TiAl (titanium aluminide) (space group P-6m2), -1.6% isotropic strain within the (11-20) plane by PBEsol → lowest optical phonon at the zone centre (negative if imaginary) 170.2 cm⁻¹
Pb2HfTaO6 (space group P4/mmm) by MACE-MPA-0 (machine-learned potential) → lowest optical phonon at the zone centre (negative if imaginary) -64.30 cm⁻¹
In3GaTe4 (space group P3m1) by MACE-MPA-0+D3(BJ) (machine-learned potential) → lowest optical phonon at the zone centre (negative if imaginary) 16.00 cm⁻¹
Cd5S2SeTe2 (space group R3m), under uniaxial strain of -2.25% in the [0001] direction by PBEsol → lowest optical phonon at the zone centre (negative if imaginary) 19.81 cm⁻¹
RuCo2PtAl4 (space group Cmmm) by SevenNet-0 (machine-learned potential) → lowest optical phonon at the zone centre (negative if imaginary) 75.28 cm⁻¹
B2 ruthenium aluminide, -2% isotropic strain within the (001) plane by MACE-MPA-0 (machine-learned potential) → lowest optical phonon at the zone centre (negative if imaginary) 302.5 cm⁻¹
TiSiO4 (titanium orthosilicate) (space group Cmmm), +1.5% biaxial strain in (010), no Poisson relaxation by PBE → lowest optical phonon at the zone centre (negative if imaginary) -137.8 cm⁻¹
LiPdGa2 (space group Fm-3m), +2.4% isotropic strain within the (001) plane by r2SCAN → lowest optical phonon at the zone centre (negative if imaginary) 136.1 cm⁻¹
Co2CuAl2 (space group R3m) by EAM (force field) → lowest optical phonon at the zone centre (negative if imaginary) 73.32 cm⁻¹
P (phosphorus) (space group Cmce), -0.5% isotropic strain within the (010) plane by PBE+D3(BJ) → lowest optical phonon at the zone centre (negative if imaginary) 87.19 cm⁻¹
HgZnSeTe (space group R3m), under uniaxial strain of -3% in the [0001] direction by PBE → lowest optical phonon at the zone centre (negative if imaginary) 28.76 cm⁻¹
cubic strontium zirconate (space group Pm-3m), at a pressure of 3 GPa by rigid-ion Morse (force field) → lowest optical phonon at the zone centre (negative if imaginary) 98.89 cm⁻¹
Li2VNbO6 (space group R3) by PBE → lowest optical phonon at the zone centre (negative if imaginary) 150.0 cm⁻¹
TaVO5 (space group Pmn21), +1.6% biaxial strain in the (010) plane by PBE → lowest optical phonon at the zone centre (negative if imaginary) 21.57 cm⁻¹
YGa2N3 (space group P-3m1) by PET-MAD-S 1.6 (machine-learned potential) → lowest optical phonon at the zone centre (negative if imaginary) -111.5 cm⁻¹
TiFe3 (space group P4/mmm) by PBE (remark: doubtful) → lowest optical phonon at the zone centre (negative if imaginary) 178.2 cm⁻¹
Cs2RbTaSe8 (space group I-42m) by r2SCAN → lowest optical phonon at the zone centre (negative if imaginary) 11.51 cm⁻¹
TeSiO4 (space group Cmmm) by PBEsol → lowest optical phonon at the zone centre (negative if imaginary) 91.89 cm⁻¹
Mg2CdSnO4 (space group Pm) by rev-vdW-DF2 → lowest optical phonon at the zone centre (negative if imaginary) 85.41 cm⁻¹
2H β-gallium selenide, at a pressure of 0.5 GPa by PET-OMAD-S+D3(BJ) (machine-learned potential) → lowest optical phonon at the zone centre (negative if imaginary) 24.94 cm⁻¹
BiSbS3, sheet by RPBE → lowest optical phonon at the zone centre (negative if imaginary) 44.93 cm⁻¹
AgZr2 (space group I4/mmm) by r2SCAN → lowest optical phonon at the zone centre (negative if imaginary) 115.9 cm⁻¹
C15 ZrNi2 by PET-MAD-S 1.6 (machine-learned potential) → lowest optical phonon at the zone centre (negative if imaginary) 100.5 cm⁻¹
Bi2O2Se (bismuth oxyselenide) (space group I4/mmm) by PET-OMAD-S (machine-learned potential) → lowest optical phonon at the zone centre (negative if imaginary) 40.70 cm⁻¹